compound & space group & case & functional & remark & binding energy of interstitial Ar to the vacancy (positive if they attract, without zero-point energy) [eV] & binding energy of interstitial Ar to the vacancy (positive if they attract, with zero-point energy from r2SCAN) [eV] \\
\hline
iridium(IV) oxide & P4$_2$/mnm, no. 136 & argon trapped by the iridium vacancy, Ar adjacent to 6 O & r2SCAN+rVV10 on rescaled r2SCAN geometries & not checked against measurements & 4.42 & 4.44 \\
pentatitanium trisilicide & P6$_3$/mcm, no. 193 & argon trapped by the silicon vacancy, Ar adjacent to 8 Ti & r2SCAN+rVV10 on rescaled r2SCAN geometries & not checked against measurements & 0.80 & 0.81 \\